Simulation summary

We ran RPBE//rev-vdW-DF2 on dissociation of adsorbed BBB into B2* and B* on Al-terminated θ-CuAl<sub>2</sub>(001) (remark: not checked against measurements) and found that its reaction energy with each species adsorbed separately is 0.03 eV.
When a Si atom (in Cl3Si; bonded to 3 Cl, and to As of the surface) of reacted SiCl4 (split into Cl3Si (on As) and Cl (on Ga)) on bare GaAs(110) (coverage 0.74 per nm²) is calculated with r²SCAN+rVV10 (remark: other products may be lower), the shortest Si–Cl bond length is 2.02 Å, the distance from Si to its farthest bonded Cl neighbor is 2.07 Å, the Si–As bond length to the surface is 2.32 Å and the vertical distance above the highest heavy atom of the adsorbate-free surface is 1.5 Å.
When Ge_Se point defect in suspended monolayer 2H-WSe<sub>2</sub> is calculated with dielectric-dependent range-separated hybrid r²SCAN (remark: such values missed their lab check), the (2-/-) charge transition level above the VBM is 2.42 eV, the (2-/-) charge transition level below the CBM is 0.16 eV and the (-1/-2) transition level referenced to vacuum is -3.35 eV.
When dissociative ionization of gaseous GeCl by electron impact to give Ge + Cl⁺ + 2 e⁻ is calculated with B2GP-PLYP-D3(BJ)//ωB97X-D3(BJ) (remark: not checked against measurements; an atom's spin-orbit lowering may be too small), the thermochemical reaction threshold ΔE(0 K) is 16.92 eV.